Simulation summary

hydroxylated α-cristobalite SiO2(101) (single silanols, 4.9 OH/nm²), band of the O-H stretch of OH bonded to Hf (the 2nd highest in wavenumber of 3 such; one mode per cell) at the reacting site before the step Hf-O-H* + AlMe3 → Hf-O-AlMe2* + CH4 (earlier: HfCl4 binds at O-H and loses Cl as HCl, then H2O replaces the grafted group's Cl with OH, releasing HCl (three times)), cell covering 1.6 square nanometres
functional: r2SCAN+rVV10
remark: such values missed their lab check in r2SCAN+rVV10
harm. freq.: 3852 cm-1
ν_anh (Morse estimate): 3667 cm-1
harmonic band position after H → D exchange: 2806 cm-1